| formula | case | functional | remark | trap energy above the o-HfO2 valence band maximum, +1/0 transition [eV] |
|---|---|---|---|---|
| NH-decorated O vacancy near the interface of orthorhombic HfO2(100) on an amorphous SiO2 layer | in orthorhombic HfO2, 0.7 Å from interface 1 | r2SCAN meta-GGA | one site in one model; a metastable level in HSE06; the same calculation in HSE06 missed its lab check | 1.31 |
| H interstitial defect in the vicinity of the orthorhombic HfO2(100)/a-Al2O3 interface | at a depth of 6.3 Å inside orthorhombic HfO2 measured from interface 2, with 1 O bond(s) in the +1 charge state and 2 Hf bond(s) in the -1 charge state | r2SCAN meta-GGA | one site in one model; a metastable level in HSE06; the H stays a proton, with its electrons on the stack's own atoms; its depth differs with its charge; the same calculation in HSE06 missed its lab check | 4.75 |